Simulation summary

formula & symmetry & system & method & result \\
\hline
monoclinic GaAlAs2 (010) & Cm, #8 & slab thickness = 8.0 Å & HSE06@PBE & electron affinity 3.55 eV \\
orthorhombic MnCoPdNi (110) & Pmm2, #25 & slab thickness = 4.2 Å & revPBE & density of states within about 0.2 eV of the Fermi level 1.040 states/eV per atom; spin polarisation near the Fermi level -65.61 %; largest spin moment on one atom 3.938 μB \\
monoclinic Pt4InSb & C2/m, #12 & - & DFT (PBEsol) & density of states within about 0.2 eV of the Fermi level 0.394 states/eV per atom \\
orthorhombic PtCuAl (010) & Ima2, #46 & slab thickness = 9.8 Å & RPBE & density of states within about 0.2 eV of the Fermi level 0.294 states/eV per atom \\